First-principles data

Within r²SCAN, CaNiSn [Pnma] is found to have a states at the Fermi level of 0.54 per eV per atom.
Within r²SCAN, monoclinic Hf₂Ni₃Cu₂ [C2/m, No. 12] is found to have a states at the Fermi level of 0.70 per eV per atom.
orthorhombic Ag₃SiS₄ [Pmn2₁, No. 31] was studied in r²SCAN, where its states at the Fermi level equals 0.69 per eV per atom.
cubic CaYPdAu [F4̄3m, No. 216] was studied in r²SCAN, where its states at the Fermi level equals 0.55 per eV per atom.
Within r²SCAN, tetragonal ErNiB₄ [I4/mmm, No. 139] is found to have a states at the Fermi level of 0.27 per eV per atom.
Within r²SCAN, tetragonal Pd₁₂AgBi₃ [P4/mmm, No. 123] is found to have a states at the Fermi level of 0.31 per eV per atom.
Within r²SCAN, LaPd3As2 [C2/m] is found to have a states at the Fermi level of 0.41 per eV per atom.
Within r²SCAN, monoclinic FePd₂Cu₂ [C2/m, No. 12] is found to have a states at the Fermi level of 0.42 per eV per atom.
Within r²SCAN, orthorhombic Sc₆PdC₄ [Cmcm, No. 63] is found to have a states at the Fermi level of 0.15 per eV per atom.
Within r²SCAN, tetragonal LaRuAl₄Si₂ [P4/mmm, No. 123] is found to have a states at the Fermi level of 0.35 per eV per atom.
Within r²SCAN+rVV10, monoclinic Tl₃Pu₂SnTe₆ [C2/m, No. 12] is found to have a states at the Fermi level of 0.30 per eV per atom.
Within r²SCAN, tetragonal La₂Sc₂O [P4/mmm, No. 123] is found to have a states at the Fermi level of 0.65 per eV per atom.
tetragonal TbFe₄Al₈ [I4/mmm, No. 139] was studied in r²SCAN, where its states at the Fermi level equals 0.48 per eV per atom.
tetragonal La₅Ag₂Sb [I4/mcm, No. 140] was studied in r²SCAN, where its states at the Fermi level equals 1.00 per eV per atom.
Within r²SCAN+rVV10, monoclinic Y₃ScSb₄ [P2/c, No. 13] is found to have a states at the Fermi level of 0.12 per eV per atom.
Within r²SCAN, cubic Mg₄Pd₇Ga₆ [Im3̄m, No. 229] is found to have a states at the Fermi level of 0.35 per eV per atom.
Within r²SCAN, tetragonal LaFe₂B₂ [I4/mmm, No. 139] is found to have a states at the Fermi level of 0.45 per eV per atom.
cubic Sr₂NiRhZn₆ [Fm3̄m, No. 225] was studied in r²SCAN, where its states at the Fermi level equals 0.30 per eV per atom.
CeCuNpS4 [P21/m] was studied in r²SCAN, where its states at the Fermi level equals 0.31 per eV per atom.
Within r²SCAN, hexagonal HfPdAs [P6̄2m, No. 189] is found to have a states at the Fermi level of 0.55 per eV per atom.
Within r²SCAN, ZrMn6GaSn5 [P-6m2] is found to have a states at the Fermi level of 0.57 per eV per atom.
orthorhombic Co₃Zn₅ [Cmmm, No. 65] was studied in r²SCAN, where its states at the Fermi level equals 0.29 per eV per atom.
Within r²SCAN, Be [P63/mmc] is found to have a states at the Fermi level of 0.056 per eV per atom.
Within r²SCAN, tetragonal LiPuIr [P4/nmm, No. 129] is found to have a states at the Fermi level of 0.82 per eV per atom.
K2SrCu3F12 [R-3m] was studied in r²SCAN, where its states at the Fermi level equals 0.22 per eV per atom.
Within r²SCAN, trigonal NbCr₃Ga₂C₂ [P3m1, No. 156] is found to have a states at the Fermi level of 0.26 per eV per atom.
Within r²SCAN, Hf3Pt2Si3 [Cmcm] is found to have a states at the Fermi level of 0.34 per eV per atom.
orthorhombic La₄PdTe₃ [Cmmm, No. 65] was studied in r²SCAN+rVV10, where its states at the Fermi level equals 0.64 per eV per atom.
Within r²SCAN, cubic NiGaSb [F4̄3m, No. 216] is found to have a states at the Fermi level of 0.34 per eV per atom.
tetragonal ScRhBi₂ [P4/nmm, No. 129] was studied in r²SCAN, where its states at the Fermi level equals 0.52 per eV per atom.
Within r²SCAN, hexagonal Fe₆Ge₂Si [P6̄2m, No. 189] is found to have a states at the Fermi level of 0.33 per eV per atom.
monoclinic K₃Sc₂HfTe₆ [C2/m, No. 12] was studied in r²SCAN+rVV10, where its states at the Fermi level equals 0.44 per eV per atom.